When post-perovskite NaIrO$_3$ (r²SCAN meta-GGA geometry, axes labelled b, c, a from longest to shortest) is calculated with r2SCAN + Boltzmann transport with a constant relaxation time (remark: this method missed its lab check on Hall coefficients for a constant mean free path; so anisotropic that a polycrystal's value can lie far from the mean; numerically unsure, as it hardly conducts in one direction), the ordinary weak-field Hall coefficient at 295 K (negative if electron-like) (field along a) is -4.23 ×10⁻¹⁰ m³/C, the ordinary weak-field Hall coefficient at 295 K (negative if electron-like) (field along b) is -1.54 ×10⁻¹⁰ m³/C, the ordinary weak-field Hall coefficient at 295 K (negative if electron-like) (field along c) is 0.591 ×10⁻¹⁰ m³/C and the ordinary weak-field Hall coefficient at 295 K (negative if electron-like) (averaged over directions) is -1.72 ×10⁻¹⁰ m³/C.